First-principles data

At the PBEsol on rescaled r2SCAN geometries level, the substitutional-interstitial W-N pair (W on the Mo site) in cubic molybdenum (Mo) in Im-3m, no. 229 (108-site supercell) (remark: not checked against measurements) shows a binding energy (most stable structure identified, positive for attraction and negative for repulsion) of 0.009 eV.